Simulation summary

compound, space group, case, functional, remark, result, experiment
C₃GeSi₄, #25, -, DFT (r2SCAN), -, maximum first-shell bond length around germanium 2.336 Å, -
PtSiGe, Pmn21, -, DFT (PBEsol), -, average volume per atom 16.6 Å³/atom, -
Al₂Ru₃W, #123, -, DFT (r2SCAN), -, density of states within about 0.4 eV of the Fermi energy 0.480 states/eV per atom, -
Pb4HgS3Se2, I4mm, -, HSEsol, -, calculated energy band gap 0.00 eV, -
O₃W, #57, -, DFT (r2SCAN), -, formation energy -2.31 eV/atom, "O3W (monoclinic, P21/c): formation enthalpy = -842.7 kJ/mol (298 K)"
WC-type SZr, -, "biaxial ε∥ = +1%, (10-10) plane", DFT (r2SCAN), -, density of states within about 0.2 eV of the Fermi energy 0.078 states/eV per atom; E_strain 2.948 meV per atom; average in-plane stress (tensile positive) 2.704 GPa, -
Ag₂In₃LiO₆, #12, -, DFT (PBEsol), doubtful, "relative permittivity εr (electronic contribution, averaged over directions) 4.905; long-wavelength refractive index n∞ averaged over polarisation directions 2.215", -
N₂OScTa, #46, -, DFT (PBEsol), -, formation energy -1.95 eV/atom, -
Au₂MgSc, #123, -, DFT (LDA), -, formation energy -0.76 eV/atom, -
Al₃AsNP, #44, "biaxial ε∥ = -1%, (001) plane", vdW-DF3-opt2, -, E_strain 1.647 meV per atom; average in-plane stress (tensile positive) -1.511 GPa, -
rocksalt CsF, -, +0.8% [001] uniaxial strain, GW (G0W0 from PBE), -, calculated energy band gap 8.19 eV, "unstrained CsF (rocksalt, Fm-3m): band gap = 9.9 eV"
CaIr₄Y, #216, -, TM, -, density of states within about 0.4 eV of the Fermi energy 0.777 states/eV per atom, -
R-Nb₂O₅, #12, "-3% strain along [001], no Poisson relaxation", DFT (r2SCAN), doubtful, wavenumber of the lowest-lying optical phonon at the Brillouin zone centre (negative if imaginary) 74.24 cm⁻¹, -
GaNi₂Ti₃, #123, -, DFT (r2SCAN), -, formation energy -0.40 eV/atom, -
HfZrAu4Cu2Zn4, C2/m, -, DFT (PBEsol), -, average volume per atom 16.0 Å³/atom, -
Cs2CaCd2S4, C2/m, -, MACE-MPA-0 (machine-learned potential), without LO-TO splitting, ω_max(Γ) 271 cm⁻¹, -